compound & symmetry & case & theory & remark & result \\
\hline
AlN(0001), with three F for every four top Al atoms & - & surface Al atom (bonded to 3 N, and to O of the adsorbate; 1.8 Å below the adsorbate-free surface's top heavy atom) beside intact adsorbed H2O, coverage 1.00 per nm² & r2SCAN ΔSCF on r2SCAN+rVV10 geometries & its lab check passed, but had no case like this; the slab has an unscreened polarization field; the slab's own field lowers the top's lines by roughly 0.55 eV against the substrate's; its calibration, in a metal, may not carry over; a bond of the surface opens & E$_{B}$(Al 2p3/2) (adsorbate-free surface E$_{vac}$ = 0, calibrated to one experimental line) 80.33 eV \\
amorphous In-Zn-O with In:Zn = 1:5 & - & O atom (bonded to 1 In and 3 Zn; 2.87 Å from the defect) at an O vacancy with one H 2.6 Å away (charge +1; as H on metal; the missing O was bonded to 1 In and 3 Zn; the metals nearest to the vacant site are Zn at 2.4 Å, Zn at 2.6 Å, Zn at 2.7 Å, In at 2.9 Å and Zn at 3.1 Å) & r²SCAN & such values missed their lab check; a learned potential made the glass; includes a lasting rearrangement of the glass; the sign means little, as η is near 1 & ¹⁷O quadrupolar coupling constant C_Q -2.00 MHz; η$_{Q}$ 0.97 \\
molybdenum substituted for scandium at the symmetrical Σ11 (113)[1$\bar{1}$0] tilt boundary in Al$_{3}$Sc with the L1_2 structure & - & one solute atom per 1.11 nm² & r²SCAN & not checked against measurements & Rice-Wang ΔW$_{sep}$ per solute, most favorable free-surface site on either side of the fracture (< 0 embrittling) 0.21 eV; change in work of separation per unit area (solute at its most stable site on either fracture surface) 0.03 J/m2; E$_{seg}$^FS (substitutional in bulk Al$_{3}$Sc → lowest-energy site on either fracture surface, negative = bound) -0.61 eV \\
I:CdS in the wurtzite (P6₃mc) structure at [I] = 5.5×10²⁰ cm⁻³, i.e. 2.78% of the S sites & - & periodic array of neutral dopants, at the undoped r2SCAN+rVV10 lattice, no spin-orbit coupling & HSE06 on r2SCAN geometries & this method missed its lab check & rigid-band blue shift of the absorption edge of the undoped host at the same electron density 1.106 eV; electron effective mass from the plasma frequency (undoped host, rigid bands, same n) 0.358 m_0; rigid-band unscreened plasma energy of the pristine host at equal electron density 1.46 eV \\
aqueous-phase attack of the HF$_{2}$⁻ ion that cleaves the Si–N bond of Si(NHSiH$_{3}$)(OH)$_{2}$-NHSiH$_{3}$ (a cluster representing silicon nitride) & - & 3 further explicit waters, etchant at 1 mol/L, associative path & ωB97M-V/C-PCM//B3LYP-D4 & this method missed its lab check & ΔG$_{TS1}$ relative to the sum of the isolated reactants (Si–F bond making, T = 25 °C) 56.6 kJ/mol; ΔG(INT1, adduct) at 25 °C relative to separated reactants 25.8 kJ/mol; ΔG(separated reactants → TS2) at 25 °C with 2 H transfers in TS2 61.8 kJ/mol; second-intermediate free energy referenced to the free reactants (adduct, 25 °C) 12.8 kJ/mol; Gibbs energy of the third reaction intermediate (adduct) minus the summed Gibbs energies of the individual reactants at 25 °C 11.7 kJ/mol \\
interstitial C near the interface between nitrided SiO$_{2}$ and the (11$\bar{2}$0) face of 4H-SiC & - & 0.9 Å into the 4H-SiC from interface 2, bonded to 1 O at charge +2, bonded to 1 N + 3 Si at charge -2 & HSE & one site in one model; this method missed its lab check & vertical (+1 → 0) level relative to the valence band maximum of 4H-SiC 1.70 eV; relaxation energy after the vertical transition from charge +1 to 0 0.68 eV; vertical (0 → +1) level relative to the valence band maximum of 4H-SiC 0.32 eV; relaxation energy after the vertical transition from charge 0 to +1 0.69 eV; offset ΔQ of the potential energy minima in the configuration coordinate diagram, +1/0 1.6 amu^½ Å \\
Al migration along the hcp Ru (11$\bar{2}$3)[1$\bar{1}$00] symmetric tilt GB & - & - & GGA-PBEsol & the same calculation in r2SCAN missed its lab check & vacancy-mediated migration barrier of substitutional Al on Ru sites along [1$\bar{1}$00], as an Al–vacancy pair 1.36 eV; vacancy-mediated migration barrier of substitutional Al on Ru sites along [11$\bar{2}$$\bar{2}$], as an Al–vacancy pair 1.51 eV; barrier to aluminum migration by an interstitial or interstitialcy mechanism along [1$\bar{1}$00] 0.54 eV; barrier to aluminum migration by an interstitial or interstitialcy mechanism along [11$\bar{2}$$\bar{2}$] 1.14 eV \\
hexagonal GaN & - & S$_{N}$–Fe$_{Ga}$, charge 0, Cs symmetry, local vibrational mode: the 2nd highest of 3, in a phonon gap & r²SCAN & - & proportion of the vibrational mode's kinetic energy localised on the sulfur of the defect 0.75; fractional contribution to the mode kinetic energy from a Ga neighbour 2.23 Å away from the S of the defect 0.12; fractional contribution to the mode kinetic energy from a Ga neighbour 2.24 Å away from the S of the defect 0.09; polar angle θ of the displacement relative to c (defect S) 84 degrees \\
RuO$_{4}$ on bare beta-Ga$_{2}$O$_{3}$(010) & - & coverage 0.73 per nm², intact & rev-vdW-DF2//r2SCAN+rVV10 & not checked against measurements; the gap nearly closes, so it's sensitive to the cell and method; the surface is metastable, as it has a lower form & ΔE$_{ads}$ (negative means binding) -1.44 eV \\
splitting of SiI$_{2}$CH$_{2}$CHCH$_{2}$* into CH$_{2}$CHCH$_{2}$* + SiI$_{2}$* on the mixed cobalt/silicon-terminated CoSi$_{2}$(110) surface & - & - & RPBE//rev-vdW-DF2 & not checked against measurements; an adsorbate has partly split & reaction energy relative to isolated adsorbed species, without coadsorbate interactions 0.37 eV \\
HfZrO$_{4}$ & Pc, #7 & W$_{Hf}$–Ga$_{Hf}$, an ordered alloy, in its lowest form at each charge & r²SCAN & not checked against measurements & charge-state transition level (−/0) referenced to the VBM 3.12 eV; ∂(ε(0/-1) − E$_{VBM}$)/∂P 12 meV/GPa; ∂(E$_{CBM}$ − ε(0/-1))/∂P 1 meV/GPa \\
β-Si$_{3}$N$_{4}$(0001) covered with NH$_{2}$ (6.0 nm⁻²) and NH (6.0 nm⁻²) & - & band of the Ru-N stretch of NH bonded to Ru and Si (mixed with the skeletal bend at Si bonded to four N; one mode per cell) at the reacting site after the step N-H* + Ru(EtCp)(dmpd) → N-Ru(EtCp)* + Hdmpd (dmpd = 2,4-dimethylpentadienyl), 1.5 nm² cell & rev-vdW-DF2 & not checked against measurements; the product may have lower forms; less sure, as it couples to atoms that were held & per-cell infrared absorption intensity for light polarized normal to the surface 5.8 km/mol \\